DFT results

* C2Fe2Sm in #139: PBEsol density of states within about 0.2 eV of the Fermi energy 1.929 states/eV per atom, spin polarization ratio near the Fermi energy 70.41 %, G_H 90.11 GPa, Young's modulus (Voigt–Reuss–Hill average) 223.5 GPa, single-crystal elastic constant C11 301.7 GPa, single-crystal elastic constant C12 62.19 GPa